| Compound | Symmetry | System | Theory | Remark | Result |
|---|---|---|---|---|---|
| NbNi<sub>2</sub>Al | P4/mmm, #123 | - | DFT (PBEsol) | - | formation energy -0.45 eV/atom |
| NbSi | Cmcm, #63 | - | PET-MAD-S 1.6 (machine-learned potential) | - | formation energy -0.66 eV/atom |
| Li<sub>2</sub>CuBiS<sub>4</sub> | I-42m, #121 | - | r2SCAN meta-GGA | - | volume 21.5 Å³/atom |
| Sr<sub>2</sub>Ir<sub>2</sub>AlSi | P4mm, #99 | -4.5% biaxial strain in the (001) plane | MACE-MPA-0 (machine-learned potential) | - | volume 23.9 Å³/atom |
| TiNbAl | Imm2, #44 | - | MACE-MPA-0 (machine-learned potential) | - | lowest optical phonon at the zone centre (negative if imaginary) 153.3 cm⁻¹ |
| ScAl<sub>2</sub>N<sub>3</sub> | P-6m2, #187 | +1.5% uniaxial strain along [1-100] | MACE-MPA-0 (machine-learned potential) | - | volume 11.2 Å³/atom |
| CsRbPdCl<sub>4</sub> | Pmmm, #47 | - | DFT (PBEsol) | - | lowest optical phonon at the zone centre (negative if imaginary) 55.59 cm⁻¹; mean electronic relative permittivity 2.724; long-wavelength refractive index (mean over directions) 1.651 |
| MgAg<sub>2</sub>TiSe<sub>4</sub> | I-4, #82 | +2.25% shear strain between [110] and [001] | DFT (PBEsol) | - | mean distance to the nearest neighbour 2.468 Å; shortest distance from Ti to its first shell of neighbours 2.392 Å; longest distance from Ti to its first shell of neighbours 2.397 Å |
| Cd2Mg2S3Se | Pmm2 | at 3 GPa | sX-LDA | - | calculated smallest direct gap 2.500 eV |
| K<sub>2</sub>ThCl<sub>4</sub>IBr | Cm, #8 | - | DFT (PBEsol) | - | volume 34.8 Å³/atom |
| potassium monoxide | P4<sub>2</sub>/mnm, #136 | - | DFT (PBEsol) | doubtful | mean electronic relative permittivity 3.629; long-wavelength refractive index (mean over directions) 1.905 |
| BaCaPtO3 | C2/m | - | r²SCAN+rVV10 | - | hole mass (harmonic mean over directions) 1.636 m_e |
| In<sub>2</sub>Ga<sub>2</sub>Te<sub>3</sub>Se<sub>3</sub> | Cm, #8 | - | rVV10 | - | shear modulus (Hill average) 12.65 GPa; Young's modulus (Hill average) 33.40 GPa; highest zone-centre vibration of the computed cell 230.3 cm⁻¹; energy of mixing from InGaSe3 and InGaTe3 in the Cmc21 structure 23.42 meV/atom; Poisson's ratio (Hill average) 0.320 |
| RbAg<sub>2</sub>H<sub>3</sub> | Immm, #71 | - | r2SCAN meta-GGA | - | mean electron effective mass 0.24 m_e |
| CaAuP | P6<sub>3</sub>/mmc, #194 | - | PET-OMAD-S (machine-learned potential) | - | formation energy -0.93 eV/atom |
| Li<sub>2</sub>ClBr | P-4m2, #115 | at 1 GPa | r²SCAN+D3(BJ) | - | calculated smallest direct gap 6.033 eV |